Calculated properties

DFT (r2SCAN) gives a dilute Cu impurity in AlTi3C4 (Pm-3m, #221) an enthalpy of solution of Cu of 1.15 eV, a heat of solution of copper at its solubility limit of 1.31 eV, a change in crystal volume on incorporating a single copper impurity of 9.4 Å^3 and an excess of the dissolution enthalpy at saturation over its element-referenced value of 0.16 eV. DFT (r2SCAN) gives a dilute Cu impurity in alpha-Pt3Nb an enthalpy of solution of Cu of -0.22 eV, a heat of solution of copper at its solubility limit of -0.11 eV, a change in crystal volume on incorporating a single copper impurity of -2.7 Å^3 and an excess of the dissolution enthalpy at saturation over its element-referenced value of 0.11 eV. DFT (r2SCAN) predicts that a dilute Cu impurity in Ir31W (Pm-3m, #221) has an enthalpy of solution of Cu of -0.29 eV, a heat of solution of copper at its solubility limit of -0.29 eV, a change in crystal volume on incorporating a single copper impurity of -2.9 Å^3 and an excess of the dissolution enthalpy at saturation over its element-referenced value of 0.00 eV. DFT (r2SCAN) predicts that a dilute Cu impurity in FeB-type HfB has an enthalpy of solution of Cu of 0.89 eV, a heat of solution of copper at its solubility limit of 1.35 eV, a change in crystal volume on incorporating a single copper impurity of 9.1 Å^3 and an excess of the dissolution enthalpy at saturation over its element-referenced value of 0.46 eV.